First-principles data

PdGeSe4 (space group P2/m) / r2SCAN+rVV10 / density of states within about 0.2 eV of the Fermi level: 0.127 states/eV per atom
Ca2Li2SeTeF2 (space group P4mm) / r2SCAN+rVV10 (remark: doubtful) / hole mass (harmonic mean over directions): 0.611 m_e
Na2BaSrSb2 (space group P-4m2) / DFT-PBEsol (remark: without LO-TO splitting) / top optical phonon: 162 cm⁻¹
Cd7Sn (space group Fm-3m), on the lattice of Ag7Sn / HSE12 (remark: without LO-TO splitting) / top optical phonon: 200 cm⁻¹
HfVSe2Te2 (space group P2/m) / rVV10 / net moment: 0.21 μB per atom
ScCuSe2 (space group P-3m1) / DFT-r2SCAN / mean electron mass: 0.41 electron masses
Ca3Ag2Si (space group P4/mmm), lattice fixed to that of Ca3Ag2Ga / DFT-r2SCAN / calculated band gap: 0.00 eV
SnSi7 (space group P3m1), -1.6% uniaxial strain along [1-100] / vdW-DF3-opt1 / density of states within about 0.2 eV of the Fermi level: 0.093 states/eV per atom
TiFe (space group Cmmm) / DFT-r2SCAN (remark: doubtful) / lowest optical phonon at the zone centre (negative if imaginary): 149.9 cm⁻¹
NiAg4Sn (space group C2/m) / BEEF-vdW / calculated band gap: 0.00 eV
LaPt3Ga4 (space group P4/mmm) / DFT (LDA) / energy of formation: -0.81 eV per atom
AuCuGa2TeSe3 (space group Cm) / DFT-r2SCAN (remark: doubtful: the gap is so narrow that the bands may be inverted) / hole mass (harmonic mean over directions): 0.836 m_e